{"formula": "Zn2STe", "sg": "P3m1, No. 156", "xc": "PBEsol on HSE06 bands+SOC", "electron mobility at 300 K (mean over directions) [cm²/(V s)]": 408.6, "electron mobility at 300 K (in the basal plane) [cm²/(V s)]": 378.9, "electron mobility at 300 K (along c) [cm²/(V s)]": 468.1, "electron mobility at 300 K (along the stress) [cm²/(V s)]": 468.1, "electron mobility at 300 K (across the stress, on average) [cm²/(V s)]": 378.9, "hole mobility at 300 K (mean over directions) [cm²/(V s)]": 133.9}
{"formula": "InPOS3", "sg": "P1, No. 1", "xc": "PBEsol on HSE06 bands+SOC", "electron mobility at 300 K (mean over directions) [cm²/(V s)]": 45.59}
{"formula": "SiGe", "sg": "Pmma, No. 51", "case": "+3% (010) biaxial strain", "xc": "PBEsol on HSE06 bands+SOC", "remark": "doubtful", "electron mobility at 300 K (mean over directions) [cm²/(V s)]": 42170, "electron mobility at 300 K (in the strained plane, on average) [cm²/(V s)]": 55170, "hole mobility at 300 K (mean over directions) [cm²/(V s)]": 2863, "hole mobility at 300 K (in the strained plane, on average) [cm²/(V s)]": 1112, "hole mobility at 300 K (normal to the strained plane) [cm²/(V s)]": 6366}
{"formula": "TlSe-type KInS2", "sg": "I4/mcm", "xc": "PBEsol on HSE06 bands+SOC", "electron mobility at 300 K (mean over directions) [cm²/(V s)]": 104.4, "electron mobility at 300 K (in the basal plane) [cm²/(V s)]": 86.52, "electron mobility at 300 K (along c) [cm²/(V s)]": 140.1}
{"formula": "Sr2SeTe", "sg": "R-3m, No. 166", "xc": "PBEsol on HSE06 bands+SOC", "electron mobility at 300 K (mean over directions) [cm²/(V s)]": 56.62, "electron mobility at 300 K (in the basal plane) [cm²/(V s)]": 56.70, "electron mobility at 300 K (along c) [cm²/(V s)]": 56.48, "hole mobility at 300 K (mean over directions) [cm²/(V s)]": 39.36, "hole mobility at 300 K (in the basal plane) [cm²/(V s)]": 46.86, "hole mobility at 300 K (along c) [cm²/(V s)]": 24.37}
{"formula": "YAgS2", "sg": "C2, No. 5", "xc": "PBEsol on HSE06 bands+SOC", "electron mobility at 300 K (mean over directions) [cm²/(V s)]": 54.17, "hole mobility at 300 K (mean over directions) [cm²/(V s)]": 47.62}
{"formula": "InGaZnO4", "sg": "R3m", "case": "at 4 GPa", "xc": "PBEsol on HSE06 bands+SOC", "electron mobility at 300 K (mean over directions) [cm²/(V s)]": 325.9, "electron mobility at 300 K (in the basal plane) [cm²/(V s)]": 345.4, "electron mobility at 300 K (along c) [cm²/(V s)]": 286.8, "expt.": "InGaZnO4 (amorphous): electron mobility 10 cm²/(V s) (298 K, film deposited at room temperature), electron mobility 20.8 cm²/(V s) (7.7e+19 carriers per cm³, 298 K, Hall mobility, n-type, nominal target composition, film Zn content differs, van der Pauw), electron mobility 2.5 cm²/(V s) (Hall mobility, low-quality film (low laser fluence), as deposited, 3-5e19 carriers per cm3)"}
{"formula": "MgZn2O3", "sg": "I-4m2, No. 119", "xc": "PBEsol on HSE06 bands+SOC", "electron mobility at 300 K (mean over directions) [cm²/(V s)]": 242.0, "electron mobility at 300 K (in the basal plane) [cm²/(V s)]": 242.5, "electron mobility at 300 K (along c) [cm²/(V s)]": 241.1}
{"formula": "BeZnSTe", "sg": "R3m", "case": "+0.8% uniaxial strain along [0001]", "xc": "PBEsol on HSE06 bands+SOC", "electron mobility at 300 K (mean over directions) [cm²/(V s)]": 118.4, "electron mobility at 300 K (along the stress) [cm²/(V s)]": 155.6, "electron mobility at 300 K (across the stress, on average) [cm²/(V s)]": 99.82, "hole mobility at 300 K (mean over directions) [cm²/(V s)]": 187.4, "hole mobility at 300 K (along the stress) [cm²/(V s)]": 61.59, "hole mobility at 300 K (across the stress, on average) [cm²/(V s)]": 250.2}
{"formula": "InGaN2", "sg": "I-42d, No. 122", "xc": "PBEsol on HSE06 bands+SOC", "electron mobility at 300 K (mean over directions) [cm²/(V s)]": 2231, "electron mobility at 300 K (in the basal plane) [cm²/(V s)]": 2290, "electron mobility at 300 K (along c) [cm²/(V s)]": 2113, "hole mobility at 300 K (mean over directions) [cm²/(V s)]": 68.59, "hole mobility at 300 K (in the basal plane) [cm²/(V s)]": 66.03, "hole mobility at 300 K (along c) [cm²/(V s)]": 73.73}
{"formula": "SrCaSn", "sg": "F-43m", "xc": "PBEsol on HSE06 bands+SOC", "electron mobility at 300 K (mean over directions) [cm²/(V s)]": 93.32}
{"formula": "MgZnO2", "sg": "R3m, No. 160", "case": "+3.6% (10-10) biaxial strain", "xc": "PBEsol on HSE06 bands+SOC", "electron mobility at 300 K (mean over directions) [cm²/(V s)]": 234.7, "electron mobility at 300 K (in the strained plane, on average) [cm²/(V s)]": 245.7, "electron mobility at 300 K (normal to the strained plane) [cm²/(V s)]": 212.6}
{"formula": "Hf2N2S", "sg": "P-3m1, No. 164", "xc": "PBEsol on HSE06 bands+SOC", "electron mobility at 300 K (mean over directions) [cm²/(V s)]": 151.6, "electron mobility at 300 K (in the basal plane) [cm²/(V s)]": 176.5, "electron mobility at 300 K (along c) [cm²/(V s)]": 101.8, "hole mobility at 300 K (mean over directions) [cm²/(V s)]": 166.2, "hole mobility at 300 K (in the basal plane) [cm²/(V s)]": 143.6, "hole mobility at 300 K (along c) [cm²/(V s)]": 211.5}
{"formula": "GeSi3", "sg": "P3m1, No. 156", "xc": "PBEsol on HSE06 bands+SOC", "remark": "doubtful", "electron mobility at 300 K (mean over directions) [cm²/(V s)]": 636.2, "electron mobility at 300 K (in the basal plane) [cm²/(V s)]": 866.0, "electron mobility at 300 K (along c) [cm²/(V s)]": 176.6, "electron mobility at 300 K (in the strained plane, on average) [cm²/(V s)]": 866.0, "electron mobility at 300 K (normal to the strained plane) [cm²/(V s)]": 176.6, "hole mobility at 300 K (mean over directions) [cm²/(V s)]": 3627}
{"formula": "GaAlTeS", "sg": "P3m1, No. 156", "case": "-0.8% (0001) biaxial strain", "xc": "PBEsol on HSE06 bands+SOC", "electron mobility at 300 K (mean over directions) [cm²/(V s)]": 40.48, "electron mobility at 300 K (in the strained plane, on average) [cm²/(V s)]": 40.09, "electron mobility at 300 K (normal to the strained plane) [cm²/(V s)]": 41.27}
{"formula": "chalcopyrite silver aluminum sulfide", "case": "+1.2% (110) biaxial strain", "xc": "PBEsol on HSE06 bands+SOC", "electron mobility at 300 K (mean over directions) [cm²/(V s)]": 316.0, "electron mobility at 300 K (in the strained plane, on average) [cm²/(V s)]": 317.8, "electron mobility at 300 K (normal to the strained plane) [cm²/(V s)]": 312.5}
{"formula": "InAlPSb", "sg": "Pmm2, No. 25", "case": "pressurized to 6 GPa", "xc": "PBEsol on HSE06 bands+SOC", "electron mobility at 300 K (mean over directions) [cm²/(V s)]": 557.7, "hole mobility at 300 K (mean over directions) [cm²/(V s)]": 597.2}
{"formula": "Al2PSb", "sg": "P3m1", "case": "at 1 GPa", "xc": "PBEsol on HSE06 bands+SOC", "electron mobility at 300 K (mean over directions) [cm²/(V s)]": 1693, "electron mobility at 300 K (in the basal plane) [cm²/(V s)]": 1903, "electron mobility at 300 K (along c) [cm²/(V s)]": 1272, "hole mobility at 300 K (mean over directions) [cm²/(V s)]": 587.9, "hole mobility at 300 K (in the basal plane) [cm²/(V s)]": 815.2, "hole mobility at 300 K (along c) [cm²/(V s)]": 133.3}
{"formula": "AgZn2AlO4", "sg": "I-42m", "xc": "PBEsol on HSE06 bands+SOC", "electron mobility at 300 K (mean over directions) [cm²/(V s)]": 153.9, "electron mobility at 300 K (in the basal plane) [cm²/(V s)]": 160.7, "electron mobility at 300 K (along c) [cm²/(V s)]": 140.3}
{"formula": "rock-salt zinc oxide", "sg": "Fm-3m, No. 225", "case": "-0.75% (110) biaxial strain", "xc": "PBEsol on HSE06 bands+SOC", "electron mobility at 300 K (mean over directions) [cm²/(V s)]": 422.7, "electron mobility at 300 K (in the strained plane, on average) [cm²/(V s)]": 424.3, "electron mobility at 300 K (normal to the strained plane) [cm²/(V s)]": 419.5, "expt.": "unstrained ZnO (zincite, P63mc): electron mobility 200 cm²/(V s) (lattice mobility)"}
{"formula": "molybdenum dinitride", "sg": "P-6m2, No. 187", "xc": "PBEsol on HSE06 bands+SOC", "electron mobility at 300 K (mean over directions) [cm²/(V s)]": 851.5, "electron mobility at 300 K (in the basal plane) [cm²/(V s)]": 995.4, "electron mobility at 300 K (along c) [cm²/(V s)]": 563.8, "hole mobility at 300 K (mean over directions) [cm²/(V s)]": 3052, "hole mobility at 300 K (in the basal plane) [cm²/(V s)]": 1990, "hole mobility at 300 K (along c) [cm²/(V s)]": 5176}
{"formula": "Al2BP3", "sg": "P3m1, No. 156", "xc": "PBEsol on HSE06 bands+SOC", "electron mobility at 300 K (mean over directions) [cm²/(V s)]": 438.3, "electron mobility at 300 K (in the basal plane) [cm²/(V s)]": 402.5, "electron mobility at 300 K (along c) [cm²/(V s)]": 509.8, "electron mobility at 300 K (in the strained plane, on average) [cm²/(V s)]": 402.5, "electron mobility at 300 K (normal to the strained plane) [cm²/(V s)]": 509.8, "hole mobility at 300 K (mean over directions) [cm²/(V s)]": 188.9}
{"formula": "3R-molybdenum diselenide", "sg": "R3m, No. 160", "case": "+1.2% (0001) biaxial strain", "xc": "PBEsol on HSE06 bands+SOC", "electron mobility at 300 K (mean over directions) [cm²/(V s)]": 153.7, "electron mobility at 300 K (in the strained plane, on average) [cm²/(V s)]": 229.8, "electron mobility at 300 K (normal to the strained plane) [cm²/(V s)]": 1.505, "hole mobility at 300 K (mean over directions) [cm²/(V s)]": 214.3, "hole mobility at 300 K (in the strained plane, on average) [cm²/(V s)]": 269.4, "expt.": "MoSe2 (P63/mmc): electron mobility 15 cm²/(V s) (298 K, n-type)"}
{"formula": "MgZrN2", "sg": "R-3m, No. 166", "case": "-2% (0001) biaxial strain", "xc": "PBEsol on HSE06 bands+SOC", "electron mobility at 300 K (mean over directions) [cm²/(V s)]": 321.7, "electron mobility at 300 K (in the strained plane, on average) [cm²/(V s)]": 332.8, "electron mobility at 300 K (normal to the strained plane) [cm²/(V s)]": 299.4, "hole mobility at 300 K (mean over directions) [cm²/(V s)]": 119.4, "hole mobility at 300 K (in the strained plane, on average) [cm²/(V s)]": 153.4, "hole mobility at 300 K (normal to the strained plane) [cm²/(V s)]": 51.37}
{"formula": "aluminum sulfide", "sg": "Imm2, No. 44", "xc": "PBEsol on HSE06 bands+SOC", "electron mobility at 300 K (mean over directions) [cm²/(V s)]": 108.5, "hole mobility at 300 K (mean over directions) [cm²/(V s)]": 11.85}
{"formula": "GeSi7", "sg": "P-43m, No. 215", "case": "[111] axis strained uniaxially by +1.2%", "xc": "PBEsol on HSE06 bands+SOC", "remark": "doubtful", "electron mobility at 300 K (mean over directions) [cm²/(V s)]": 1750, "electron mobility at 300 K (along the stress) [cm²/(V s)]": 2441, "electron mobility at 300 K (across the stress, on average) [cm²/(V s)]": 1404, "hole mobility at 300 K (mean over directions) [cm²/(V s)]": 1092, "hole mobility at 300 K (along the stress) [cm²/(V s)]": 428.1, "hole mobility at 300 K (across the stress, on average) [cm²/(V s)]": 1424}
{"formula": "BeZnS2", "sg": "P3m1, No. 156", "case": "[1-100] axis strained uniaxially by -2%", "xc": "PBEsol on HSE06 bands+SOC", "electron mobility at 300 K (mean over directions) [cm²/(V s)]": 97.83, "electron mobility at 300 K (along the stress) [cm²/(V s)]": 57.50, "electron mobility at 300 K (across the stress, on average) [cm²/(V s)]": 118.0, "hole mobility at 300 K (mean over directions) [cm²/(V s)]": 67.87, "hole mobility at 300 K (along the stress) [cm²/(V s)]": 122.2, "hole mobility at 300 K (across the stress, on average) [cm²/(V s)]": 40.68}
{"formula": "Ge2N2O", "sg": "Imm2, No. 44", "xc": "PBEsol on HSE06 bands+SOC", "electron mobility at 300 K (mean over directions) [cm²/(V s)]": 220.6, "electron mobility at 300 K (in the strained plane, on average) [cm²/(V s)]": 218.6, "electron mobility at 300 K (normal to the strained plane) [cm²/(V s)]": 224.6}
{"formula": "ScAlN2", "sg": "P-4m2, No. 115", "case": "+1% (110) biaxial strain", "xc": "PBEsol on HSE06 bands+SOC", "remark": "doubtful", "electron mobility at 300 K (mean over directions) [cm²/(V s)]": 325.7, "electron mobility at 300 K (in the strained plane, on average) [cm²/(V s)]": 312.8, "electron mobility at 300 K (normal to the strained plane) [cm²/(V s)]": 351.5}
{"formula": "AuInS2", "sg": "R-3m, No. 166", "case": "[0001] axis strained uniaxially by -1%", "xc": "PBEsol on HSE06 bands+SOC", "electron mobility at 300 K (mean over directions) [cm²/(V s)]": 277.8, "electron mobility at 300 K (along the stress) [cm²/(V s)]": 412.3, "electron mobility at 300 K (across the stress, on average) [cm²/(V s)]": 210.5, "hole mobility at 300 K (mean over directions) [cm²/(V s)]": 31.19, "hole mobility at 300 K (along the stress) [cm²/(V s)]": 50.73, "hole mobility at 300 K (across the stress, on average) [cm²/(V s)]": 21.42}
{"formula": "YScAlN3", "sg": "P3m1, No. 156", "xc": "PBEsol on HSE06 bands+SOC", "electron mobility at 300 K (mean over directions) [cm²/(V s)]": 531.9, "electron mobility at 300 K (in the basal plane) [cm²/(V s)]": 538.6, "electron mobility at 300 K (along c) [cm²/(V s)]": 518.3, "electron mobility at 300 K (along the stress) [cm²/(V s)]": 538.6, "electron mobility at 300 K (across the stress, on average) [cm²/(V s)]": 528.5, "hole mobility at 300 K (mean over directions) [cm²/(V s)]": 343.2}
{"formula": "Be4IrAl", "sg": "F-43m, No. 216", "xc": "PBEsol on HSE06 bands+SOC", "remark": "doubtful", "electron mobility at 300 K (mean over directions) [cm²/(V s)]": 761.8, "hole mobility at 300 K (mean over directions) [cm²/(V s)]": 325.4}